RPBE on r2SCAN geometries run on TiC (Fm-3m), substitutional Au impurity at the C site, Δμ_i ≤ 0 and vacancy E_f ≥ 0 as the only bounds on the rich limits, no limits from other compounds (remark: not checked against measurements) finished: solution energy (Ti-rich, Au from bulk Au) = 4.11 eV, solution energy (C-rich, Au from bulk Au) = 4.61 eV
r2SCAN+rVV10 on rescaled r2SCAN geometries run on TiAl (P4/mmm), C trapped at a vacancy of Ti, C next to 2 Al and 3 Ti, including the vacancy's formation, C taken from diamond, removed Ti referred to the pure element (remark: not checked against measurements; run without spin, though r2SCAN would give the crystal moments; a site further from the vacancy may bind it more) finished: solution energy (without zero-point energy) = 1.76 eV
r²SCAN run on TiSi₂ (Fddd), substitutional Ni impurity at the Si site (remark: not checked against measurements) finished: solution energy (against bulk Ni and bulk Si) = 1.18 eV
r²SCAN run on Nb (Im-3m), bound vacancy–nitrogen pair, N coordination: 6 Nb, incl. E_f(vacancy), N source: N₂ gas (remark: not checked against measurements) finished: solution energy (without zero-point energy) = -0.29 eV, solution energy (with zero-point energy) = -0.28 eV
r²SCAN run on Cu (Fm-3m), bound vacancy–argon pair, Ar coordinated by 12 Cu, vacancy formation energy included, referenced to Ar gas (remark: not checked against measurements) finished: solution energy (without zero-point energy) = 6.02 eV, solution energy (with zero-point energy) = 6.05 eV
optB86b-vdW on r2SCAN geometries run on MoSi2 (I4/mmm), Al on Mo's site, rich limits set by the pure elements or spontaneous vacancies, ignoring other compounds (remark: not checked against measurements; may not be converged with the cell's size) finished: solution energy (Mo-rich, Al from bulk Al) = 3.46 eV, solution energy (Si-rich, Al from bulk Al) = 2.08 eV
RPBE on rescaled r2SCAN geometries run on TaC (Fm-3m), Cl bound to the Ta vacancy, Cl next to 5 Ta and 9 C, host C displaced off the lattice sites, including the vacancy's formation, Cl taken from Cl2 gas, removed Ta referred to the pure element (remark: not checked against measurements) finished: solution energy (without zero-point energy) = 7.25 eV, solution energy (with zero-point energy from r2SCAN) = 7.29 eV
PBEsol on r2SCAN geometries run on an extra Li atom in amorphous Ti42C17N41, relaxed from the largest voids, mean over sites (remark: not checked against measurements; a learned potential made the glass) finished: solution energy (against bulk Li) = -1.26 eV
r²SCAN run on ScAl₃ (Pm-3m), substitutional Hf impurity at the Al site, Δμ_i ≤ 0 and vacancy E_f ≥ 0 as the only bounds on the rich limits, no limits from other compounds (remark: not checked against measurements) finished: solution energy (Al-rich, Hf from bulk Hf) = 1.24 eV, solution energy (Sc-rich, Hf from bulk Hf) = 0.58 eV
optB86b-vdW on r2SCAN geometries run on Zr (P6₃/mmc), Ru in an interstitial position (remark: not checked against measurements) finished: solution energy (against bulk Ru) = 0.82 eV
HSE06 on r2SCAN geometries run on interstitial Cu impurity in hydrogenated silicon carbonitride dielectric (amorphous SiCN:H, [H] = 39 at.%), net charge -1, Fermi energy at midgap, cell average over ground-state sites (remark: not checked against measurements; the glass is a bond-switching model) finished: solution energy (against a free Cu atom) = -1.23 eV
RPBE on r2SCAN geometries run on interstitial Si in amorphous Ta₅₀N₃₂O₁₈, geometry-optimized from the largest cavities, site average (remark: not checked against measurements; a learned potential made the glass; the glass settled further at some sites) finished: solution energy (against bulk Si) = 0.73 eV
PBEsol on r2SCAN geometries run on NiSi (Pnma), substitutional Ga impurity at the Ni site (remark: not checked against measurements) finished: solution energy (against bulk Ga and bulk Ni) = 2.67 eV
PBEsol on r2SCAN geometries run on interstitial Ru in amorphous GeSe₂, for q = 0, averaged over cells with only the lowest-energy site of each counted (remark: not checked against measurements; a learned potential made the glass; the guest binds to a flaw of the glass in some cells; this method may prefer other sites) finished: solution energy (against bulk Ru) = -0.33 eV, solution energy (against a free Ru atom) = -8.10 eV
HSE06 on r2SCAN geometries run on amorphous silicon oxycarbide with 9% C and without H, containing one interstitial Ga atom, net charge +3, Fermi energy at midgap, cell average over ground-state sites (remark: not checked against measurements; the glass is a bond-switching model) finished: solution energy (against a free Ga atom) = 2.84 eV
PBEsol on r2SCAN geometries run on TiN (Fm-3m), interstitial Fe (remark: not checked against measurements) finished: solution energy (against bulk Fe) = 6.37 eV